According to GGA-PBE, MoCrCN (P3m1) (remark: doubtful) has a lowest optical phonon at the zone centre (negative if imaginary) of 221.2 cm⁻¹.

According to GGA-PBEsol, Zn2SnSiO6 (R3) has a mean electron mass of 0.25 m_e.

According to GGA-PBE, the sodium scandium silver phosphide NaScAg$_{2}$P$_{2}$ (P$\bar{6}$2m) has a volume of 18 Å³/atom.

At the GGA-PBE level, the (1 0 0) facet of MnFe$_{6}$ intermetallic (C2/m) (13.3 Å slab) shows a surface energy of 2.6 J/m2.

At the r²SCAN level, MoSiC$_{2}$ (P$\bar{4}$m2) shows an energy of formation of 0.4 eV/atom.

According to r²SCAN, the zirconium tin nitride Zr$_{3}$Sn$_{3}$N$_{8}$ (R$\bar{3}$m) has a lattice constant a of 6.423 Å and a lattice constant c of 15.86 Å.

At the GGA-PBEsol level, the (0 0 1) facet of strontium magnesium oxide SrMgO$_{2}$ (Pnma) (5.4 Å slab) shows a surface energy of 1.1 J/m2.

According to GGA-PBE, the neutral hydrogen interstitial (H$_\text{i}$) in phenacite-type Ge$_{3}$N$_{4}$ (supercell of 28 atoms, under nitrogen-rich conditions) has a defect formation energy of 1.7 eV.